CaMg4Pd2 (P42/mnm), (001) surface, 6.6 Å film | r²SCAN | surface formation energy 0.96 J m-2
TaVSi (#62), (001)-oriented surface, thickness t = 11.8 Å | r2SCAN+SOC | density of electronic states g(E) within roughly 0.2 eV on either side of the Fermi level 0.573 states/eV per atom